Crystal & Space group & Case & Method & Electron affinity [eV] \\
\hline
SrB$_{2}$C$_{2}$(100) surface & P4/mbm & film 8.1 angstroms in thickness & PBEsol & 3.59 \\